| formula | case | functional | remark | net Bader charge of the reacting W atom at the TS [e] | net Bader charge of the reacting Ta atom at the TS [e] | net Bader charge of the reacting N atom at the TS [e] |
|---|---|---|---|---|---|---|
| clean W(110) | reaction Ta(NtBu)(NMe2)3 → Ta(NtBu)(NMe2)2* + NMe2* (Ta(NtBu)(NMe2)3 = (tert-butylimido)tris(dimethylamido)tantalum) at a full inhibitor layer of aniline (bound by aniline → C6H6N* + ½ H2; 2.7 per nm²), 1.48 nm² periodic slab model | r²SCAN+rVV10 | the inhibitors move aside, over an unknown barrier | 0.36 | 2.42 | -1.17 |